Calculated properties

Crystal  Space group  System  Method  Remark  Result
conversion of [Hf(OH)6]²⁻ and C2H4O2 to [Hf(C2H3O2)(OH)5]²⁻ and H2O in the aqueous phase  -  ligand, in any protonation state: acetate  PBE0-D3(BJ)/SMD//B3LYP-D4 with no outer waters  not checked against measurements, and ωB97M-V/SMD's mean absolute error on binding constants is 8.1 log units  log K_eq at 25 °C 5.4
beta-Si3N4  P6_3/m  tantalum-on-silicon substitution, charge 0, spin 1/2, about Cs symmetry, nucleus: Si with 4 N at 1.70 to 1.73 Å, 3.2 Å from the atom with the most spin  DD-PBE0 on HSE06 geometries  -  N↑ − N↓ in the atom's Voronoi cell 0.007 electrons